Simulation summary

Crystal & Symmetry & System & Method & Remark & Result \\
\hline
TaN & Fm-3m & free-standing 0.65 nm diameter [111] nanowire, 24 atoms per repeat, as Ta12N12 & RPBE on rescaled r2SCAN geometries & partly reconstructed from the ideal cut; functionals differ widely on its moments & electronic DOS per atom at the Fermi energy (smearing applied, Fermi energy in the bandgap) 0.0114 states/(eV atom) \\
Ag (elemental silver) & Fm$\bar{3}$m, #225 & unsupported (111) film with a thickness of 0.71 nm, made, 3 atomic layers thick, top surface covered by an ordered nitrogen overlayer at 6.9 atoms nm⁻² & r²SCAN & magnetic here, unlike the bulk, perhaps spuriously; the adsorbed layer is unstable against desorbing as molecules & DOS(E$_{F}$) normalised by the number of atoms in the conductor 0.310 states/(eV atom) \\
Ru (ruthenium metal) & P6$_{3}$/mmc, #194 & gallium atoms randomly occupying ruthenium lattice sites, 12.0 defects per 100 lattice sites & PBEsol & - & electronic density of states at the Fermi energy, N(E$_{F}$) 0.85 states/(eV atom) \\
Pt$_{2}$Si (diplatinum silicide) & I4/mmm, #139 & free-standing wire, 0.63 nm across and running along [100],, modeled as a periodic Pt$_{5}$Si$_{3}$ cell of 8 atoms & r²SCAN & partly reconstructed from the ideal cut & electronic DOS per atom at the Fermi energy (smearing applied, Fermi energy in the bandgap) 0.173 states/(eV atom) \\